Calculated properties

Li2SrCa2 (I4/mmm) by r²SCAN => formation energy 0.09 eV/atom